Calculated properties

formula; space group; system; method; remark; result; observed
CsCaInBr6 (11-20) surface; P312, no. 149; 10.8 Å thick layer; DFT-PBEsol; -; E_vac − E_CBM 4.21 eV; -
Mg2IrAl3 (10-10) surface; P63/mmc, no. 194; 13.6 Å thick layer; MS-PBEl; -; electronic DOS in a window of about ±0.2 eV centered on the Fermi energy 0.398 states/eV per atom; -
AgAlTe2 (silver aluminum telluride); P-4m2, no. 115; -; PET-OMat-S+D3(BJ) (machine-learned potential); -; "elastic tensor component C44 18.24 GPa; ν (Hill average) 0.370; isotropic aggregate V_P 3.536 km s⁻¹; polycrystalline transverse sound velocity 1.605 km s⁻¹; Debye temperature from elastic constants 173.3 K"; -
Cu2Al3; P-3m1, no. 164; -; HSE12s; -; calculated bandgap energy 0.00 eV; -
SnO2 (tin dioxide); P-3m1, no. 164; -; DFT (LDA); -; CBM effective mass 0.27 mₑ; SnO2 (P42/mnm): electron mass 0.3 m_e (density-of-states)
orthorhombic LaYO3; Pnma; -; HSE06+BSE; doubtful; "binding energy E_b of the lowest-energy direct exciton 0.627 eV; lowest dipole-allowed exciton energy 5.759 eV; refractive index n at 589 nm with electron-hole interaction 2.079"; -
Ca2SnO4 (calcium orthostannate); Pbam, no. 55; Y atom occupying a Ca lattice site (Y_Ca), sublattice concentration 1/8; PET-OMAD-S (machine-learned potential); -; ΔE_sub -0.75 eV; -
Sn2InSbSe5; Cmc21, no. 36; nanosheet, 1L; hybrid DFT (HSE06); -; ionization energy 5.29 eV; -